DFT results

Q: What does PBEsol give for a (110) film of MgAgBi (about 12 Å thick, with Cu for the outermost Ag)?
A: The average distance from each atom to its closest neighbor is 2.737 Å, the vertical distance between the top and bottom atoms is 9.700 Å and the nearest-neighbour distance from a substitution site to the rest of the slab is 2.533 Å.

Q: What does HSE06 give for the (10-10) surface of trigonal Zr2Ni4GaSb in P-3m1, trigonal (3.6 Å film)?
A: The calculated energy band gap is 0.0 eV.

Q: What does rVV10 give for a two-dimensional crystal of monoclinic ZrSnS4 in Cm, monoclinic (2 layers)?
A: The valence band maximum below the vacuum level is 6.7 eV.

Task: estimate the r2SCAN+D3(BJ) result for an Ag_Pb center in alpha-plumbous oxide in P4/nmm, tetragonal (12.5% Ag).
Answer: length of lattice vector a 4.029 Å, unit cell dimension c 4.871 Å, average distance from the dopant site to its 4 nearest neighbors 2.132 Å and ΔV/V (per-atom volumes) -1.401 %

Q: What does LDA give for a neutral Zn-on-Ga antisite in VZn2Ga in P4/mmm (32-atom cell, from the pure elements) (remark: doubtful: it includes the strain energy of another functional's geometry)?
A: The energy of formation is 0.2 eV.

Q: What does PBEsol give for the (010) surface of orthorhombic dicerium trisulfide in Pnma, orthorhombic (7.9 Å film)?
A: The average distance from each atom to its closest neighbor is 2.691 Å, the film thickness measured between the outermost atomic centers is 6.323 Å and the shortest interatomic distance is 2.642 Å.

Q: What does r2SCAN give for an In_Cd center in monoclinic CdZn4Te5 in Cm, monoclinic (1 in 5)?
A: The length of lattice vector a is 14.59 Å, the length of lattice vector b is 4.377 Å, the unit cell dimension c is 10.79 Å, the average distance from the dopant site to its 4 nearest neighbors is 2.927 Å and the ΔV/V (per-atom volumes) is 0.780 %.

Q: What does PBEsol give for a Bi_Se center in a sheet of Th2S2SeH2 (1 in 4)?
A: The substitution energy is 3.7 eV.